Simulation summary

Mn diffusion along the symmetrical [1-10] tilt boundary (Σ = 3, (112) boundary plane) in body-centred cubic Mo by RPBE (remark: the same calculation in r2SCAN missed its lab check) → segregation energy referenced to the solute's lowest-energy site in bulk Mo (negative values favor segregation) -0.11 eV